Compound & Symmetry & Case & Functional & Mean Ir 4f7/2 binding energy with a core hole [eV] & Range of the Ir 4f7/2 binding energies over the sites [eV] \\
\hline
Ir₅Mn & P2/m & element: Ir & r2SCAN, with a core hole & 60.51 & 0.22 \\